First-principles data

electron-induced cleavage of a free AsH2(SH) molecule into neutral AsH2, the SH⁺ fragment ion and 2 outgoing electrons / ωB97M-V//ωB97X-D3(BJ) (remark: not checked against measurements) / 0 K thermochemical limit for the reaction 12.93 eV
dried a-SiO2 with strained, exposed Si atoms and 1.4 free OH groups per nm², C atom (bonded to 3 H and C; one of 4 alike) of intact adsorbed Hf(NEtMe)4, surface concentration Γ = 0.69 nm⁻² / r2SCAN ΔSCF on r2SCAN+rVV10 geometries (remark: its lab check passed, but had no case like this; one small patch, and a learned potential made the glass; the surface is metastable, as it has a lower form; at best metastable, as a reacted form is lower) / C 1s core-electron binding energy (CEBE) from the adsorbate-free substrate's vacuum level on a scale anchored to one measured line 290.18 eV
Hf(HI)(NH)I3 adsorbed on Hf/N-terminated HfN(100) / RPBE//rev-vdW-DF2 (remark: the same calculation in rev-vdW-DF2 missed its lab check; the program warned about an electronic state; some starts fell apart, so it may be short-lived) / formation energy taking Hf(s), HI(g), NH3(g) and H2(g) as the reference states -7.13 eV
ruthenium in No. 194, (0001) I2 intrinsic stacking fault, 2% biaxial compressive strain in the plane / RPBE on r2SCAN geometries (remark: not checked against measurements) / planar fault energy 521 mJ/m²